CH3N(CH3)CHCH2 adsorbed on Al/Ni-terminated NiAl(110) by rev-vdW-DF2 (remark: this method missed its lab check on binding energies) -> harmonic Gibbs free energy of adsorption at 10 Pa and 200 °C 0.50 eV, harmonic Gibbs free energy of adsorption at 10 Pa and 300 °C 0.79 eV, harmonic Gibbs free energy of adsorption at 10 Pa and 400 °C 1.08 eV
SiH2Br2 adsorbate on Mo(110) by RPBE//rev-vdW-DF2 (remark: the same calculation in rev-vdW-DF2 missed its lab check on binding energies; some starts fell apart, so it may be short-lived) -> harmonic Gibbs free energy of adsorption at 10 Pa and 200 °C -0.40 eV, harmonic Gibbs free energy of adsorption at 10 Pa and 300 °C -0.14 eV, harmonic Gibbs free energy of adsorption at 10 Pa and 400 °C 0.11 eV
CH3NCH2 adsorbed on the Si-terminated (112) surface of tetragonal MoSi2 by optB88-vdW//rev-vdW-DF2 (remark: the same calculation in rev-vdW-DF2 missed its lab check on binding energies) -> harmonic Gibbs free energy of adsorption at 10 Pa and 200 °C -0.29 eV, harmonic Gibbs free energy of adsorption at 10 Pa and 300 °C -0.02 eV, harmonic Gibbs free energy of adsorption at 10 Pa and 400 °C 0.25 eV
NO adsorbate on Ir(211) by rev-vdW-DF2 (remark: this method missed its lab check on binding energies) -> harmonic Gibbs free energy of adsorption at 10 Pa and 200 °C -1.74 eV, harmonic Gibbs free energy of adsorption at 10 Pa and 300 °C -1.50 eV, harmonic Gibbs free energy of adsorption at 10 Pa and 400 °C -1.27 eV
cyclo[CH(SiH3)CHCHCHCH] adsorbed on Si/Ti-terminated C54-TiSi2(131) (axes a < b < c) by rev-vdW-DF2 (remark: this method missed its lab check on binding energies) -> harmonic Gibbs free energy of adsorption at 10 Pa and 200 °C -0.93 eV, harmonic Gibbs free energy of adsorption at 10 Pa and 300 °C -0.62 eV, harmonic Gibbs free energy of adsorption at 10 Pa and 400 °C -0.31 eV
HCHO adsorbed on the Al/Co-terminated CoAl(110) surface by r2SCAN+rVV10//rev-vdW-DF2 (remark: the same calculation in rev-vdW-DF2 missed its lab check on binding energies; the slab's lower magnetic state isn't used) -> harmonic Gibbs free energy of adsorption at 10 Pa and 200 °C -0.81 eV, harmonic Gibbs free energy of adsorption at 10 Pa and 300 °C -0.54 eV, harmonic Gibbs free energy of adsorption at 10 Pa and 400 °C -0.27 eV
RuOF2 adsorbed on Ru(0001) by RPBE//rev-vdW-DF2 (remark: the same calculation in rev-vdW-DF2 missed its lab check on binding energies; some starts fell apart, so it may be short-lived) -> harmonic Gibbs free energy of adsorption at 10 Pa and 200 °C -1.53 eV, harmonic Gibbs free energy of adsorption at 10 Pa and 300 °C -1.25 eV, harmonic Gibbs free energy of adsorption at 10 Pa and 400 °C -0.97 eV
Al(N(CH3)2)F2* on Al-terminated RuAl(100) by r2SCAN+rVV10//rev-vdW-DF2 (remark: the same calculation in rev-vdW-DF2 missed its lab check on binding energies) -> harmonic Gibbs free energy of adsorption at 10 Pa and 200 °C -1.78 eV, harmonic Gibbs free energy of adsorption at 10 Pa and 300 °C -1.48 eV, harmonic Gibbs free energy of adsorption at 10 Pa and 400 °C -1.19 eV
ZnF2 adsorbate on W(110) by r2SCAN+rVV10//rev-vdW-DF2 (remark: the same calculation in rev-vdW-DF2 missed its lab check on binding energies; an adsorbate has partly split; some starts fell apart, so it may be short-lived) -> harmonic Gibbs free energy of adsorption at 10 Pa and 200 °C -1.85 eV, harmonic Gibbs free energy of adsorption at 10 Pa and 300 °C -1.63 eV, harmonic Gibbs free energy of adsorption at 10 Pa and 400 °C -1.42 eV
CH3C(O)CHCCH2 adspecies on the Si-terminated (011) surface of PtSi (cell axes b < a < c) by RPBE//rev-vdW-DF2 (remark: the same calculation in rev-vdW-DF2 missed its lab check on binding energies) -> harmonic Gibbs free energy of adsorption at 10 Pa and 200 °C -0.67 eV, harmonic Gibbs free energy of adsorption at 10 Pa and 300 °C -0.35 eV, harmonic Gibbs free energy of adsorption at 10 Pa and 400 °C -0.03 eV
cyclo[CH2CH2CH2CHCH] adsorbed on Si-terminated TiSi(210) (axes b < c < a) by r2SCAN+rVV10//rev-vdW-DF2 (remark: the same calculation in rev-vdW-DF2 missed its lab check on binding energies) -> harmonic Gibbs free energy of adsorption at 10 Pa and 200 °C 0.38 eV, harmonic Gibbs free energy of adsorption at 10 Pa and 300 °C 0.63 eV, harmonic Gibbs free energy of adsorption at 10 Pa and 400 °C 0.88 eV
CO2 adsorbed on the (010) surface of NiSi with mixed Ni/Si termination (lattice parameters b < a < c) by optB88-vdW//rev-vdW-DF2 (remark: the same calculation in rev-vdW-DF2 missed its lab check on binding energies) -> harmonic Gibbs free energy of adsorption at 10 Pa and 200 °C 0.09 eV, harmonic Gibbs free energy of adsorption at 10 Pa and 300 °C 0.33 eV, harmonic Gibbs free energy of adsorption at 10 Pa and 400 °C 0.56 eV
CH3OH adsorbed on the N/Ti-terminated TiN(100) surface by rev-vdW-DF2 (remark: this method missed its lab check on binding energies) -> harmonic Gibbs free energy of adsorption at 10 Pa and 200 °C 0.48 eV, harmonic Gibbs free energy of adsorption at 10 Pa and 300 °C 0.72 eV, harmonic Gibbs free energy of adsorption at 10 Pa and 400 °C 0.95 eV
CH2NH adsorbed on the Co/Si-terminated CoSi2(110) surface by r2SCAN+rVV10//rev-vdW-DF2 (remark: the same calculation in rev-vdW-DF2 missed its lab check on binding energies) -> harmonic Gibbs free energy of adsorption at 10 Pa and 200 °C -0.85 eV, harmonic Gibbs free energy of adsorption at 10 Pa and 300 °C -0.59 eV, harmonic Gibbs free energy of adsorption at 10 Pa and 400 °C -0.33 eV
AlF adsorbed on Al-terminated Al3Ta(110) by r2SCAN+rVV10//rev-vdW-DF2 (remark: the same calculation in rev-vdW-DF2 missed its lab check on binding energies) -> harmonic Gibbs free energy of adsorption at 10 Pa and 200 °C -0.54 eV, harmonic Gibbs free energy of adsorption at 10 Pa and 300 °C -0.32 eV, harmonic Gibbs free energy of adsorption at 10 Pa and 400 °C -0.11 eV
CF2O adsorbate on Cu(111) by r2SCAN+rVV10//rev-vdW-DF2 (remark: the same calculation in rev-vdW-DF2 missed its lab check on binding energies) -> harmonic Gibbs free energy of adsorption at 10 Pa and 200 °C 0.81 eV, harmonic Gibbs free energy of adsorption at 10 Pa and 300 °C 1.02 eV, harmonic Gibbs free energy of adsorption at 10 Pa and 400 °C 1.22 eV
SiCl3CH3/RhSi(011) (MnP-type, Si-terminated, axes b < a < c) by optB88-vdW//rev-vdW-DF2 (remark: the same calculation in rev-vdW-DF2 missed its lab check on binding energies) -> harmonic Gibbs free energy of adsorption at 10 Pa and 200 °C 0.62 eV, harmonic Gibbs free energy of adsorption at 10 Pa and 300 °C 0.85 eV, harmonic Gibbs free energy of adsorption at 10 Pa and 400 °C 1.09 eV
CH3I* on Al-terminated θ-CuAl2(001) by rev-vdW-DF2 (remark: this method missed its lab check on binding energies) -> harmonic Gibbs free energy of adsorption at 10 Pa and 200 °C 0.54 eV, harmonic Gibbs free energy of adsorption at 10 Pa and 300 °C 0.75 eV, harmonic Gibbs free energy of adsorption at 10 Pa and 400 °C 0.96 eV
CH2CCHCCH adsorbed on the Al/Rh-terminated RhAl(110) surface by RPBE//rev-vdW-DF2 (remark: the same calculation in rev-vdW-DF2 missed its lab check on binding energies) -> harmonic Gibbs free energy of adsorption at 10 Pa and 200 °C -0.32 eV, harmonic Gibbs free energy of adsorption at 10 Pa and 300 °C 0.00 eV, harmonic Gibbs free energy of adsorption at 10 Pa and 400 °C 0.32 eV
SiBr3I adsorbed on the Si-terminated (112) surface of tetragonal WSi2 by rev-vdW-DF2 (remark: this method missed its lab check on binding energies; an adsorbate has partly split) -> harmonic Gibbs free energy of adsorption at 10 Pa and 200 °C 0.14 eV, harmonic Gibbs free energy of adsorption at 10 Pa and 300 °C 0.39 eV, harmonic Gibbs free energy of adsorption at 10 Pa and 400 °C 0.63 eV
N2 adsorbate on Rh(211) by rev-vdW-DF2 (remark: this method missed its lab check on binding energies) -> harmonic Gibbs free energy of adsorption at 10 Pa and 200 °C 0.24 eV, harmonic Gibbs free energy of adsorption at 10 Pa and 300 °C 0.45 eV, harmonic Gibbs free energy of adsorption at 10 Pa and 400 °C 0.66 eV
NH3 on Al-terminated Al3Ti(110) by RPBE//rev-vdW-DF2 (remark: the same calculation in rev-vdW-DF2 missed its lab check on binding energies) -> harmonic Gibbs free energy of adsorption at 10 Pa and 200 °C 0.56 eV, harmonic Gibbs free energy of adsorption at 10 Pa and 300 °C 0.77 eV, harmonic Gibbs free energy of adsorption at 10 Pa and 400 °C 0.98 eV
C2H2 on Si-terminated NiSi2(111) by optB88-vdW//rev-vdW-DF2 (remark: the same calculation in rev-vdW-DF2 missed its lab check on binding energies) -> harmonic Gibbs free energy of adsorption at 10 Pa and 200 °C -0.56 eV, harmonic Gibbs free energy of adsorption at 10 Pa and 300 °C -0.29 eV, harmonic Gibbs free energy of adsorption at 10 Pa and 400 °C -0.03 eV
Ni(CH2CHCH2)Cp adsorbed on Ni-terminated δ-Ni2Si(100) (axes b < a < c) by rev-vdW-DF2 (remark: this method missed its lab check on binding energies) -> harmonic Gibbs free energy of adsorption at 10 Pa and 200 °C -1.83 eV, harmonic Gibbs free energy of adsorption at 10 Pa and 300 °C -1.53 eV, harmonic Gibbs free energy of adsorption at 10 Pa and 400 °C -1.23 eV